| crystal | space group | system | functional | surface energy [J/m^2] |
|---|---|---|---|---|
| ScHfN(0001) slab | P3m1 | - | r2SCAN | 1.67 |
| AgCd2InSe4(001) slab | I-42m | - | r2SCAN+rVV10 | 0.54 |
| RhSbAs(11-1) slab | P21/c | - | r2SCAN+rVV10 | 1.51 |
| Zn2Sn2AsP3 | C2 | (210) surface | r2SCAN | 0.82 |